{"formula": "L12 Zr3Al", "xc": "PBEsol", "total magnetic moment per atom [μB/atom]": 0.0}
{"formula": "trigonal Zr3N2I4", "sg": "No. 156", "xc": "r2SCAN+rVV10", "total magnetic moment per atom [μB/atom]": 0.0}
{"formula": "trigonal KGeSiH", "sg": "No. 164", "xc": "r2SCAN", "total magnetic moment per atom [μB/atom]": 0.0}
{"formula": "hexagonal lanthanum(III) hydride", "sg": "No. 185", "xc": "r2SCAN", "total magnetic moment per atom [μB/atom]": 0.0}
{"formula": "tetragonal Na2Li7As3", "sg": "No. 123", "xc": "r2SCAN", "total magnetic moment per atom [μB/atom]": 0.0}
{"formula": "Mg5SiSb2", "sg": "R-3m", "xc": "r2SCAN+rVV10", "total magnetic moment per atom [μB/atom]": 0.0}
{"formula": "monoclinic InSiHSe4", "sg": "No. 3", "xc": "PBEsol", "total magnetic moment per atom [μB/atom]": 0.0}
{"formula": "rhombohedral Na6As", "sg": "No. 166", "xc": "PBEsol", "total magnetic moment per atom [μB/atom]": 0.0}
{"formula": "LiScIrSn", "sg": "F-43m", "xc": "r2SCAN", "total magnetic moment per atom [μB/atom]": 0.0}
{"formula": "triclinic CaWN3", "sg": "No. 1", "xc": "PBEsol", "total magnetic moment per atom [μB/atom]": 0.0}
{"formula": "tetragonal Zn5Te4I2", "sg": "No. 115", "xc": "optB86b-vdW", "total magnetic moment per atom [μB/atom]": 0.0}
{"formula": "tetragonal Yb2BeSi2O7", "sg": "No. 113", "xc": "r2SCAN", "total magnetic moment per atom [μB/atom]": 0.0}
{"formula": "Cs3LuSc2O6", "sg": "Pna21", "xc": "r2SCAN", "total magnetic moment per atom [μB/atom]": 0.0}
{"formula": "rhombohedral MnVTe2", "sg": "No. 166", "xc": "r2SCAN+rVV10", "total magnetic moment per atom [μB/atom]": 0.0}
{"formula": "tetragonal Sc5Tl3", "sg": "No. 140", "xc": "r2SCAN", "total magnetic moment per atom [μB/atom]": 0.2}
{"formula": "LaCuBi2", "sg": "P4/nmm", "xc": "r2SCAN+rVV10", "total magnetic moment per atom [μB/atom]": 0.0}